Compound, Symmetry, Functional, Remark, Formation energy [eV per atom]
H₃OCl, "R3m, rhombohedral", rVV10, -, -0.93
CdPb2Se3, P-3m1, SevenNet-l3i5 (machine-learned potential), -, -0.54
Sr₂LiNS, "P4/mmm, tetragonal", DFT (r2SCAN), -, -1.31
InGa4P4Sb, R3m, DFT (r2SCAN), -, -0.34
Ba₂Ga₃Si₃In₂, "C2, monoclinic", WC, doubtful: it includes the strain energy of another functional's geometry, -0.33
Rb₂Ag₂TiSe₄ (rubidium silver titanium selenide), "C222, orthorhombic", PET-MAD-S 1.6 (machine-learned potential), -, -1.09
Zr5CN4, P-6m2, vdW-DF-cx, -, -1.51
ScHfAl4, F-43m, vdW-DF-cx, -, -0.47
AsSb₃STe₅, "R3m, rhombohedral", DFT (LDA), -, -0.11
Tl₃TaSe₄ (thallium tantalum selenide), "I4̄3m, cubic", hybrid DFT (HSE06), -, -0.68
intermetallic NbMn₄Mg, "F4̄3m, cubic", hybrid DFT (HSE06), -, 0.20
LaIrP (lanthanum iridium phosphide), "I4₁md, tetragonal", PET-MAD-S 1.6 (machine-learned potential), -, -1.32